Within RPA@r2SCAN, CsTlBr$_2$ (space group R$\bar{3}$m, rhombohedral) is found to have a ΔH$_f$ of -1.57 eV atom⁻¹.

Within evGW0@PBEsol, PbMg2CdTeSSe2 (space group P1) is found to have a theoretical electronic band gap of 2.62 eV.

Within MACE-MPA-0 (machine-learned potential), SrLa2AlO (space group P4/mmm) is found to have an arithmetic mean of the Voigt and Reuss shear moduli of 36.74 GPa, a modulus of elasticity (Hill average) of 90.91 GPa, a C$_{11}$ of 102.0 GPa, a C$_{12}$ of 43.49 GPa, a C$_{13}$ of 28.26 GPa and a C$_{33}$ of 115.0 GPa.

Ru$_3$Zn$_2$Si (space group P2/m, monoclinic) was studied in HSE, where its mean atomic volume equals 13.0 A^3/atom.